Computed values

When ordered In0.25Ga0.25Al0.5As0.75Sb0.25 (space group P2_1) (at 4.5 GPa) is calculated with GGA-PBEsol, the volume per atom is 23.9 Å3/atom.